DFT results

## V3Mn3Sn2 (Pm), -1% uniaxial deformation along [010]
DFT-PBEsol results
DOS within ~0.2 eV of EF: 0.796 states/eV per atom
spin polarization near the Fermi level: 5.65 %
maximum site-projected spin moment: 1.620 μ_B
E_strain: 0.819 meV atom⁻¹
applied uniaxial stress (σ > 0 for tension): -1.924 GPa

## AlBAsSb (R3m)
PW91 results
DOS within ~0.2 eV of EF: 0.164 states/eV per atom
Fermi velocity averaged over the Fermi surface: 3.811 10⁵ m/s

## Ti2V2Si3Pd (Pm), +2% uniaxial deformation along [001]
TPSS results
DOS within ~0.2 eV of EF: 0.710 states/eV per atom

## LiCdH2 (P4/mmm)
WC results
DOS within ~0.2 eV of EF: 0.172 states/eV per atom
Fermi velocity averaged over the Fermi surface: 9.127 10⁵ m/s

## TaMoNbWN4 (Pmm2)
DFT-PBEsol results
DOS within ~0.2 eV of EF: 0.397 states/eV per atom

## AuCuSnBi (P3m1), ε_biax = -2% in the (11-20) plane
DFT-PBE results
DOS within ~0.2 eV of EF: 0.432 states/eV per atom
Fermi velocity averaged over the Fermi surface: 7.985 10⁵ m/s
E_strain: 5.379 meV atom⁻¹
average in-plane normal stress (+ tensile, − compressive): -1.822 GPa

## hcp Co (P63/mmc)
DFT-r2SCAN results
DOS within ~0.2 eV of EF: 0.724 states/eV per atom
spin polarization near the Fermi level: -68.42 %
maximum site-projected spin moment: 1.913 μ_B
expt.: ordered moment 1.72 μB (for Co, 0 K, neutron diffraction)

## TiHfCN (P4/mmm), ε_biax = +0.75% in the (001) plane
DFT-PBE results
DOS within ~0.2 eV of EF: 0.297 states/eV per atom
Fermi velocity averaged over the Fermi surface: 6.623 10⁵ m/s
E_strain: 2.319 meV atom⁻¹
average in-plane normal stress (+ tensile, − compressive): 4.635 GPa

## Fe3Co5 (Amm2), ε_biax = -1.2% in the (001) plane
DFT-PBEsol results
remark: doubtful
DOS within ~0.2 eV of EF: 1.221 states/eV per atom
spin polarization near the Fermi level: -38.71 %

## OsAgS3 (R3c)
DFT-r2SCAN results
DOS within ~0.2 eV of EF: 0.655 states/eV per atom

## In4S3Te3 (C2/m)
r2SCAN+D3(BJ) results
DOS within ~0.2 eV of EF: 0.110 states/eV per atom

## KCu2AuO2 (Imm2)
DFT-PBE results
remark: doubtful
DOS within ~0.2 eV of EF: 0.162 states/eV per atom

## CaGa2 (P63/mmc), +2% (0001) biaxial strain, out-of-plane dimension fixed
optB88-vdW results
DOS within ~0.2 eV of EF: 0.138 states/eV per atom

## Cu4In3Sn (Pmm2), -1% uniaxial deformation along [100]
DFT-PBE results
DOS within ~0.2 eV of EF: 0.327 states/eV per atom
E_strain: 0.393 meV atom⁻¹
applied uniaxial stress (σ > 0 for tension): -0.517 GPa

## Sr2TiNbO6 (P4/mmm)
DFT-PBE results
DOS within ~0.2 eV of EF: 0.197 states/eV per atom

## TiRhAl2 (I4/mmm)
WC results
DOS within ~0.2 eV of EF: 0.875 states/eV per atom
Fermi velocity averaged over the Fermi surface: 2.229 10⁵ m/s
spin polarization near the Fermi level: 78.83 %
maximum site-projected spin moment: 0.912 μ_B

## TiNb2CN2 (I4mm)
DFT-PBE results
DOS within ~0.2 eV of EF: 0.413 states/eV per atom

## WRu2Al (P4/mmm)
DFT-r2SCAN results
DOS within ~0.2 eV of EF: 0.541 states/eV per atom
Fermi velocity averaged over the Fermi surface: 5.087 10⁵ m/s

## TaNbP2 (Pmm2), -3% biaxial strain in the (001) plane, other dimensions held
DFT-PBE results
remark: doubtful
DOS within ~0.2 eV of EF: 0.104 states/eV per atom

## CoPdCu (P-3m1), ε_biax = -1.5% in the (0001) plane
DFT-PBEsol results
DOS within ~0.2 eV of EF: 0.895 states/eV per atom
spin polarization near the Fermi level: -59.45 %
maximum site-projected spin moment: 1.825 μ_B
E_strain: 7.715 meV atom⁻¹

## ZrHfSi2 (Pmmm)
r2SCAN+rVV10 results
DOS within ~0.2 eV of EF: 0.414 states/eV per atom
Fermi velocity averaged over the Fermi surface: 4.469 10⁵ m/s

## RhPtCuAl (F-43m), at 9 GPa
WC results
DOS within ~0.2 eV of EF: 0.674 states/eV per atom
Fermi velocity averaged over the Fermi surface: 4.056 10⁵ m/s

## B2 ZnSc
DFT-PBE results
DOS within ~0.2 eV of EF: 0.958 states/eV per atom
Fermi velocity averaged over the Fermi surface: 3.450 10⁵ m/s

## AlB3N2As2 (P3m1), at 1 GPa
DFT-PBE results
DOS within ~0.2 eV of EF: 0.153 states/eV per atom